r2SCAN molecular dynamics predicts that the recoil ejection of AlF from the surface of initially bare Al(111), then modified (added F: 14.5 per nm²) (kick along the outward normal to the group AlF as a whole, which has 1 Al-Al and 4 Al-F bonds to the surface and whose Al lies 1.46 Å below the highest atom, 0.83 nm² cell at 0 K, one trajectory after a recoil of 8.315 eV) has a gain in potential energy (at 134.68 fs) of 5.49 eV, a gain in potential energy (at 170.64 fs) of 6.31 eV and a gain in potential energy (at 222.94 fs) of 6.24 eV.